DFT results

LAK gives VOCl [Pmmn] a magnetization M of 0.67 μB/atom.